I at the Br position (site 3 of 4) in Br12CSc7 (R3) (sublattice concentration 1/24) was studied in DFT (PBEsol), where its substitution energy E_sub equals 0.67 eV. A neutral Hf-on-Co antisite in HfCoSi (Pnma) (24-atom cell, from the pure elements) was studied in hybrid DFT (HSE06) (remark: doubtful: it includes the strain energy of another functional's geometry), where its formation energy E_f equals 2.34 eV.